Simulation summary

Task: estimate the PET-OMat-S (machine-learned potential) result for Cu1 Ga5 Sc3 (P$\bar{6}$2m, hexagonal) (remark: without LO-TO splitting).
Answer: highest phonon wavenumber at q = 0 (without LO–TO splitting) 233 cm⁻¹

Q: What does PET-OMAD-S+D3(BJ) (machine-learned potential) give for Be1 Bi1 Li1 (P6$_{3}$mc, hexagonal) (remark: without LO-TO splitting)?
A: The highest phonon wavenumber at q = 0 (without LO–TO splitting) is 453 cm⁻¹.

Task: estimate the rev-vdW-DF2 result for Cu2 Hg1 Se4 Si1 (I$\bar{4}$2m, tetragonal) (remark: without LO-TO splitting).
Answer: highest phonon wavenumber at q = 0 (without LO–TO splitting) 379 cm⁻¹

Q: What does DFT-LDA give for ordered Cd$_{0.4}$Mg$_{0.6}$S$_{0.6}$Se$_{0.4}$ (R3m, rhombohedral) (remark: without LO-TO splitting)?
A: The highest phonon wavenumber at q = 0 (without LO–TO splitting) is 370 cm⁻¹.

Task: estimate the DFT (r2SCAN) result for Ag1 Rb3 Te1 (P6$_{3}$/m, hexagonal) (cell parameters taken from Cs$_{3}$AgTe) (remark: without LO-TO splitting).
Answer: highest phonon wavenumber at q = 0 (without LO–TO splitting) 136 cm⁻¹

Task: estimate the rev-vdW-DF2 result for Ge1 Pd1 Ti1 (P$\bar{6}$2m, hexagonal) (+3.6% equibiaxial strain in (0001)) (remark: without LO-TO splitting).
Answer: highest phonon wavenumber at q = 0 (without LO–TO splitting) 249 cm⁻¹

Task: estimate the PET-OMAD-S (machine-learned potential) result for Ca2 Mg1 S3 (P$\bar{3}$m1, trigonal) (remark: without LO-TO splitting).
Answer: highest phonon wavenumber at q = 0 (without LO–TO splitting) 341 cm⁻¹

Q: What does DFT (PBEsol) give for Ba1 Cs2 H4 (I4/mmm, tetragonal) (remark: without LO-TO splitting)?
A: The highest phonon wavenumber at q = 0 (without LO–TO splitting) is 1034 cm⁻¹.

Task: estimate the hybrid DFT (HSE06) result for AuCoP (P4/nmm) (remark: without LO-TO splitting).
Answer: highest phonon wavenumber at q = 0 (without LO–TO splitting) 390 cm⁻¹

Q: What does PET-OMAD-S (machine-learned potential) give for Cd1 Zn2 Zr1 (F$\bar{4}$3m, cubic) (remark: without LO-TO splitting)?
A: The highest phonon wavenumber at q = 0 (without LO–TO splitting) is 194 cm⁻¹.

Task: estimate the DFT (PBEsol) result for La2Y2PSbBi2 (P2/m) (+2.4% biaxial strain in the (100) plane, other dimensions held) (remark: without LO-TO splitting).
Answer: highest phonon wavenumber at q = 0 (without LO–TO splitting) 206 cm⁻¹

Task: estimate the DFT (r2SCAN) result for Cu1 In1 Ir1 Zr1 (F$\bar{4}$3m, cubic) (remark: without LO-TO splitting).
Answer: highest phonon wavenumber at q = 0 (without LO–TO splitting) 189 cm⁻¹

Q: What does DFT (PBEsol) give for Ir1 Ta8 (I4/mmm, tetragonal) (remark: without LO-TO splitting)?
A: The highest phonon wavenumber at q = 0 (without LO–TO splitting) is 176 cm⁻¹.

Task: estimate the SevenNet-0 (machine-learned potential) result for kesterite MgCu$_{2}$SnSe$_{4}$ (+4.5% shear, axes [110] and [001]) (remark: without LO-TO splitting).
Answer: highest phonon wavenumber at q = 0 (without LO–TO splitting) 256 cm⁻¹

Task: estimate the DFT (r2SCAN) result for HgP2 (P63/mmc) (remark: doubtful: it relaxed to a cell whose proportions differ from the given one's by over 8%; without LO-TO splitting).
Answer: highest phonon wavenumber at q = 0 (without LO–TO splitting) 536 cm⁻¹

Task: estimate the DFT (PBEsol) result for Al2 Bi1 In1 P2 (Cm, monoclinic) (remark: without LO-TO splitting).
Answer: highest phonon wavenumber at q = 0 (without LO–TO splitting) 430 cm⁻¹

Task: estimate the DFT (PBEsol) result for LiYSe2 (R3m) (remark: without LO-TO splitting).
Answer: highest phonon wavenumber at q = 0 (without LO–TO splitting) 271 cm⁻¹

Task: estimate the DFT (PBEsol) result for Cu2IrAg (Pmmm) (remark: without LO-TO splitting).
Answer: highest phonon wavenumber at q = 0 (without LO–TO splitting) 228 cm⁻¹

Task: estimate the PET-OMat-S (machine-learned potential) result for Cd1 Pt5 (P4/mmm, tetragonal) (remark: without LO-TO splitting).
Answer: highest phonon wavenumber at q = 0 (without LO–TO splitting) 176 cm⁻¹

Task: estimate the SevenNet-0 (machine-learned potential) result for Ag1 W7 (C2/m, monoclinic) (remark: without LO-TO splitting).
Answer: highest phonon wavenumber at q = 0 (without LO–TO splitting) 194 cm⁻¹

Task: estimate the DFT (PBEsol) result for C1 N1 Si2 Zr4 (P$\bar{3}$m1, trigonal) (-1.5% equibiaxial strain in (0001)) (remark: without LO-TO splitting).
Answer: highest phonon wavenumber at q = 0 (without LO–TO splitting) 594 cm⁻¹

Task: estimate the DFT (PBEsol) result for Cr1 Ta4 (R$\bar{3}$m, rhombohedral) (remark: without LO-TO splitting).
Answer: highest phonon wavenumber at q = 0 (without LO–TO splitting) 217 cm⁻¹

Task: estimate the DFT (PBEsol) result for As6 Ga4 In3 P1 (Cm, monoclinic) (remark: without LO-TO splitting).
Answer: highest phonon wavenumber at q = 0 (without LO–TO splitting) 340 cm⁻¹

Task: estimate the DFT (r2SCAN) result for O3 Rb2 Te1 (P321, trigonal) (cell parameters taken from Cs$_{2}$TeO$_{3}$) (remark: without LO-TO splitting).
Answer: highest phonon wavenumber at q = 0 (without LO–TO splitting) 750 cm⁻¹